First-principles data

a mean-field microkinetic model on rev-vdW-DF2 (worse than guessing on published processes) run on thermal ALD of Ir on Ir(111) from Ir(Me-amd)(CO)2, then CH3CH2I, then H2, doses: 10 Pa for 2 s then 100 Pa for 10 s then 100 Pa for 10 s, with 5 s purges, Me-amd: N,N'-dimethylacetamidinate (remark: this model missed its lab check; the model has no sink for the precursor's carbon, so any that stays limits growth; no growth of Ir, with solid C favoured; that may be false, as this functional puts deposition too far uphill; not yet steady) finished: net GPC (Ir, 100 °C) = 0.042 atoms/nm²